Simulation summary

1. gallium(III) nitride, complex formed by Ga-site Be and a F interstitial defect, charge -1, spin 1/2, about Cs symmetry, nucleus: Ga with 4 N at 1.87 to 1.96 Å, 1.87 Å from the atom with the most spin: PBEsol on HSE06 geometries CQ(⁶⁹Ga) 20.0 MHz, N↑ − N↓ in the atom's Voronoi cell -0.002 electrons
2. bare MgO(100), Ti atom (bonded to 4 O, and to O of the surface) of intact adsorbed Ti(OiPr)4, coverage 0.57 per nm²: r2SCAN on r2SCAN+rVV10 geometries (remark: less sure, as electrons probably drifted into a level that the hole pulls down) Ti Bader charge (core-hole state, incl. hole charge) 1.99 e, adsorbate Bader electron gain in the core-hole state (overstates charge transfer) 0.41
3. hydroxylated monoclinic HfO2(-111), with 2.3 terminal OH and 2.3 bridging OH per nm², Ti atom (bonded to 4 O, and to 2 O of the surface) of intact adsorbed Ti(OiPr)4, coverage 0.57 per nm²: PBEsol ΔSCF on r2SCAN+rVV10 geometries (remark: not checked against measurements; less sure for a transition metal in a compound) core-level Ti 2p3/2 binding-energy shift (relative to Ti bonded to 4 O in gaseous Ti(OiPr)4) 0.21 eV
4. atomic H adsorbed on Al-terminated Al3Ti(110) precovered with 8.6 I per nm², 1.4 nm² cell: rev-vdW-DF2 (remark: the surface itself rearranges; the layer rearranges into a lower form than its reference; an adsorbed state may be short-lived; the search may have missed a lower arrangement of the layer; may include a further rebuilding of the surface) shortest H–Ti bond length between adsorbate and surface 1.82 angstrom, shortest H–Al bond length between adsorbate and surface 1.84 angstrom
5. h-boron nitride (space group P6_3/mmc), complex formed by B-site Be and B-site Si, at the measured lattice, charge +1, spin 1/2, about C1 symmetry, nucleus: B with 3 N at 1.42 to 1.46 Å, 1.46 Å from the atom with the most spin: PBEsol on HSE06 geometries a_iso(¹¹B) -9.33 MHz, axial part b of the boron-11 hyperfine tensor (where A∥ = a + 2b) 1.59 MHz, ¹¹B quadrupolar coupling constant CQ 3.49 MHz, N↑ − N↓ in the atom's Voronoi cell -0.002 electrons
6. F diffusion along the Σ5 (310)[001] symmetric tilt grain boundary in fcc Cu: r²SCAN (remark: this method missed its lab check) energy of the segregated solute minus that at its most stable site in bulk Cu -1.10 eV
7. α-cristobalite SiO2(101) with 4.9 single silanols per nm², reaction O-H* + SiCl4 + NMe3 → O-SiCl3* + NMe3·HCl (first ligand exchange), 1.63 nm² cell: r2SCAN+rVV10 reaction-induced change in the cell's outward surface dipole, with any gaseous byproduct removed, relative to the surface before the step 0.05 e Å
8. the gas-phase addition W((CH3)3CN)2(N(CH3)2)2 + N2H4 → W((CH3)3CNH)((CH3)3CN)(N(CH3)2)2(NH2NH): PBE0-D3(BJ)//ωB97X-D3(BJ) (remark: not checked against measurements) reaction enthalpy ΔHr (298 K) -8.8 kJ/mol